We ran r²SCAN shifted to the HSE06 gap on K3Mg2CdH9 (potassium magnesium cadmium hydride) [No. 164] and found that its refractive index extrapolated to infinite wavelength is 1.88, its optical dielectric constant is 3.53, its 589 nm refractive index is 1.94, its long-wavelength refractive-index anisotropy is 0.003, its birefringence at a wavelength of 589 nm is 0.006 and its threshold energy for direct absorption of 1 per micrometer is 4.48 eV.

When BaMgSn intermetallic [No. 129] is calculated with HSE06, the calculated electronic band gap Eg with SOC included is 0.00 eV.

When La2YInC (lanthanum yttrium indium carbide) [No. 123] is calculated with r2SCAN, the dNN(Y–C) is 2.49 Å, the dNN(La–C) is 2.63 Å and the dNN(La–In) is 3.62 Å.

When Ag2In8Ga3 intermetallic [No. 65] is calculated with r2SCAN, the DOS(EF) is 0.43 per eV per atom.